PBEsol run on rhombohedral FeCo4 intermetallic (R-3m, rhombohedral), (0001) slab, 8.0 Å thick film finished: average nearest-neighbor distance = 2.298 Å, slab thickness between the outermost nuclei = 6.914 Å, minimum atomic pair distance r_min = 2.245 Å